Calculated properties

| compound | symmetry | case | theory | electronic density of states near the Fermi level (within about 0.4 eV) [states/eV per atom] |
|---|---|---|---|---|
| triclinic AgAu3O4 | P-1, No. 2 | P-1 order with 57% unlike pairs | DFT-LDA | 0.376 |